{"formula": "RuCoZr2Hf2Si4", "sg": "Cm", "xc": "LDA", "remark": "doubtful: it includes the strain energy of another functional's geometry", "alloy formation enthalpy from the C2/m parent compounds HfZrCoSi2 and HfZrRuSi2 [meV/atom]": 10.04}